Computed values

compound; symmetry; system; method; remark; result; experimental value
RbKFe4O8; R3; -; DFT (r2SCAN); -; atomic volume 15.0 Å^3/atom; -
magnesium niobium nickel antimonide Mg₂NbNi₃Sb₃; P3m1; -; DFT-PBE; -; atomic volume 18.6 Å^3/atom; -
Tm3SiN; Imma; -; DFT (r2SCAN); 4f moments left out; magnetic moment 0.00 Bohr magnetons per atom; -
V3N2; R-3c; -; DFT (r2SCAN); -; "volumetric mass density 6.18 g/cm^3; signed distance to the hull of all other phases (positive above) 47 meV per atom; cohesive energy per atom 5.87 eV/atom; D(EF) 0.70 per eV per atom"; -
K2NaMoF6; Fm-3m; -; DFT (r2SCAN); -; E_f -2.93 eV/atom; -
potassium hydrosulfide; P2₁/m; -; r2SCAN+rVV10; -; calculated direct band gap 3.88 eV; -
thallium fluoride; Fm3̄m; -; r2SCAN+rVV10; -; magnetic moment 0.00 Bohr magnetons per atom; -
cobalt nickel hydride Co₂Ni₇H₃; P3̄1m; -; DFT (r2SCAN); -; "volumetric mass density 8.73 g/cm^3; cohesive energy per atom 4.05 eV/atom; D(EF) 0.986 per eV per atom"; -
LiCrGeO4; P-4m2; -; r2SCAN+U; -; atomic volume 9.9 Å^3/atom; -
Hf3Ta2Si3C; P63/mcm; -; DFT (r2SCAN); -; E_f -0.88 eV/atom; -
lithium niobium cobalt hydride LiNbCo₂H₆; Fm3̄m; spin polarization neglected; DFT (r2SCAN); -; E_f -0.06 eV/atom; -
cobalt(II) iodide; Pna2₁; -; r2SCAN+U+rVV10; -; "volumetric mass density 4.78 g/cm^3; signed distance to the hull of all other phases (positive above) 9 meV per atom"; CoI2 (P-3m1): density = 5.6 g/cm³